Simulation summary

AgZnInSe3 in Cm by G₀W₀@r2SCAN (remark: or more) → hole mass by G0W0, in the heaviest direction 50 mₑ